* a-InGaZnO4, O atom (bonded to 2 In and 1 Ga; 3.02 Å from the defect) at an O vacancy holding one H (charge -1; as H on metal; the missing O was bonded to 2 Ga and 1 Zn; nearest metals Ga at 1.6 Å, Zn at 1.6 Å, Ga at 1.9 Å, Zn at 3.6 Å and Ga at 3.8 Å): DFT-r2SCAN (remark: such values missed their lab check; a learned potential made the glass; metals trap two of the electrons, and in HSE06 such forms are almost never as stable as charge +1; includes a lasting rearrangement of the glass) C_Q (e²qQ/h) of ¹⁷O 4.27 MHz, quadrupolar asymmetry parameter ηQ 0.72